trigonal GeSiCSn (11-20) (P3m1, No. 156), 7.5 Å film | MACE-MPA-0 (machine-learned potential) | surface energy per unit area: 0.92 J m-2
rock-salt indium mononitride (001), 9.3 Å film | CHGNet 0.3.0 (machine-learned potential) | surface energy per unit area: 0.20 J m-2
monoclinic Al2GeSiO7 (010) (Cm, No. 8), 7.8 Å film | SCAN (remark: doubtful: it includes the strain energy of another functional's geometry) | surface energy per unit area: 1.87 J m-2
cubic TaMo (110) (Pm-3m, No. 221), 13.6 Å film | PET-OMAD-S (machine-learned potential) | surface energy per unit area: 2.89 J m-2
YNi2B2C (I4/mmm), (100) surface, 5.3 Å film | r2SCAN (remark: doubtful: it includes the strain energy of another functional's geometry) | surface energy per unit area: 2.36 J m-2
MnP-type platinum monosilicide (010), 9.0 Å film | PET-OMat-S (machine-learned potential) | surface energy per unit area: 1.38 J m-2
monoclinic Pt2GeSi (010) (P21/m, No. 11), 7.3 Å film | optB88-vdW (remark: doubtful: it includes the strain energy of another functional's geometry) | surface energy per unit area: 1.38 J m-2
cubic PdCd3 (111) (Pm-3m, No. 221), 9.6 Å film | vdW-DF-cx (remark: doubtful: it includes the strain energy of another functional's geometry) | surface energy per unit area: 1.00 J m-2
N-melilite (Y2Si3N4O3), (100) slab, 7.6 Å film | WC | surface energy per unit area: 2.67 J m-2
orthorhombic Ni2GeSi (110) (Pmm2, No. 25), 9.0 Å film | MACE-MPA-0 (machine-learned potential) | surface energy per unit area: 0.80 J m-2
cubic nickel disilicide (111) (Fm-3m, No. 225), 15.6 Å film | LDA | surface energy per unit area: 1.28 J m-2
rutile iridium(IV) oxide (001), 7.9 Å film | MACE-MPA-0 (machine-learned potential) | surface energy per unit area: 2.23 J m-2
orthorhombic titanium monosilicide (010) (Cmmm, No. 65), 12.3 Å film | r²SCAN+rVV10 (remark: doubtful: it includes the strain energy of another functional's geometry) | surface energy per unit area: 1.43 J m-2
rhombohedral AlCu (10-10) (R-3m, No. 166), 6.4 Å film | PBEsol (remark: doubtful: it includes the strain energy of another functional's geometry) | surface energy per unit area: 1.14 J m-2
W3Ni (Pm-3m), (111) surface, 11.2 Å film | PBE (remark: doubtful: it includes the strain energy of another functional's geometry) | surface energy per unit area: 2.75 J m-2
orthorhombic TiVSi4 (110) (F222, No. 22), 8.1 Å film | LDA (remark: doubtful: it includes the strain energy of another functional's geometry) | surface energy per unit area: 2.71 J m-2
TiNiGe2 (Pmn21), (100) surface, 5.8 Å film | PBEsol | surface energy per unit area: 1.32 J m-2
hexagonal HfNbC2 (11-20) (P-6m2, No. 187), 4.8 Å film | PBEsol | surface energy per unit area: 3.61 J m-2
tetragonal TiCoNiSi2 (100) (I-4m2, No. 119), 7.1 Å film | PBEsol | surface energy per unit area: 2.51 J m-2
tetragonal hafnium titanate (110) (I41md, No. 109), 7.1 Å film | PBEsol | surface energy per unit area: 1.13 J m-2
orthorhombic WIrO4 (100) (Cmmm, No. 65), 13.1 Å film | r2SCAN (remark: doubtful: it includes the strain energy of another functional's geometry) | surface energy per unit area: 1.88 J m-2
monoclinic Zn3S2Se (010) (Cc, No. 9), 17.2 Å film | LDA | surface energy per unit area: 0.59 J m-2
trigonal InGaNAs (11-20) (P3m1, No. 156), 7.5 Å film | optB86b-vdW (remark: doubtful: it includes the strain energy of another functional's geometry) | surface energy per unit area: 0.64 J m-2
TaNSe (P21/c), (010) surface, 11.5 Å film | WC (remark: doubtful: it includes the strain energy of another functional's geometry) | surface energy per unit area: 0.85 J m-2